DFT results

PBE predicts that the (010) surface of Ta2As3P in Cm (10.0 Å film) (remark: doubtful: it includes the strain energy of another functional's geometry) has a γ_surf of 1.66 J m-2.
PBE gives Li substituting for Ni in NiCO3 in R-3c (1 in 8) a lattice constant a of 4.623 angstrom, a c-axis lattice parameter of 14.91 angstrom, a mean dopant-site bond length (CN = 6) of 2.162 angstrom and a ΔV_atom/V_atom of -0.334 %.
LDA gives a neutral vacant Zr site (Va_{Zr}) in trigonal ZrTi2N3 (zirconium titanium nitride) in P-3m1 (cell size N_atoms = 24) a N(E) within ~0.4 eV of E_F of 0.356 states/eV per atom.
PBEsol predicts that the (10-10) surface of hexagonal lithium nitride in P6/mmm (film thickness 18.8 Å) (remark: doubtful: the cell may not be fully relaxed) has an ionization potential (IP) of 2.77 eV.